Calculated properties

AlOF in the amorphous phase, reaction Al* + NH3(g) → Al(NH3)* at a top Al atom (originally bonded to 4 F and 2 O), in a rebuilt form of the surface, 1.39 nm² cell by ωB97M-V//r2SCAN+rVV10 (remark: not checked against measurements; a state may be metastable; one site of one small amorphous model) → reaction energy for uptake of the ligand -1.22 eV
NiCl2(10-14) with one added NiCl2 unit, reaction Ni* + Cl* + CH4(g) → Ni(CH3)* + HCl(g) at the added Ni atom (originally bonded to 4 Cl), 1.44 nm² cell by RPBE//r2SCAN+rVV10 (remark: not checked against measurements; another spin state is close in energy; its electronic state is in doubt) → reaction energy for uptake of the ligand 1.07 eV